With r2SCAN ΔSCF on r2SCAN+rVV10 geometries, we obtain for a surface W atom (bonded to 10 W, and to Cl and Si of the adsorbate; 0.1 Å above the adsorbate-free surface's top heavy atom; one of 2 alike) beside the adsorbed product of the step SiCl4 → SiCl3* + Cl* on uncovered (110) face of tungsten (θ = 0.88 nm⁻²) (remark: its lab check passed, but had no case like this; the product may have lower forms) a BE(W 4f7/2) relative to the Fermi edge with single-line experimental calibration of 31.31 eV, a tungsten 4f7/2 core-electron binding energy shift (ΔCEBE) from the same level in the substrate of -0.08 eV, a W 4f7/2 CLS in the initial-state approximation, relative to the substrate peak of 0.08 eV and a final-state term of ΔEB(W 4f7/2) relative to the substrate peak of -0.16 eV.

Calculations on a W atom (bonded to 1 O at 2.04 Å and 10 W at 2.71 to 3.18 Å; bonded to the added O; 4.4 Å into the electrode from the electrode's other outer plane) at interstitial O (3.5 Å into the electrode from the electrode's outer plane) in a stack of monoclinic HfO2(010) between W(110) electrodes with 5.6 more O per nm² with r2SCAN ΔSCF (remark: atoms' shifts narrowly missed their lab check; one small model of the interface) yield a W 4f7/2 CEBE (zero at EF, scale calibrated to one measured line) of 31.32 eV and a W 4f binding energy shift with respect to the average peak position within the electrode without the defect of 0.22 eV.

With RPBE ΔSCF on r2SCAN+rVV10 geometries, we obtain for a W atom (in Cl3W; bonded to 3 Cl, and to 4 Cu of the surface) of the adsorbed product of the step WCl4* → WCl3* + Cl* (earlier: WCl5 dissociates at its bond to Cl) on uncovered (111) face of copper (θ = 1.14 nm⁻²) (remark: its lab check passed, but had no case like this; its calibration, in a metal, may not carry over; the product may have lower forms; about the mean of a spin-split line; less sure for a transition metal in a compound) a BE(W 4f7/2) relative to the Fermi edge with single-line experimental calibration of 32.07 eV.

With r2SCAN ΔSCF on r2SCAN+rVV10 geometries, we obtain for a W atom (in F4W; bonded to 4 F, and to 2 O of the surface) of the adsorbed product of the step WF5* → WF4* + F* (earlier: WF6 dissociates at its bond to F) on bare wurtzite ZnO(10-10) (coverage 0.75 per nm²) (remark: its lab check passed, but had no case like this; its calibration, in a metal, may not carry over; the product may have lower forms; less sure, as electrons probably drifted into a level that the hole pulls down; functionals disagree widely; less sure for a transition metal in a compound) a BE(W 4f7/2) relative to E_vac of the surface prior to adsorption (single-line experimental calibration) of 41.45 eV.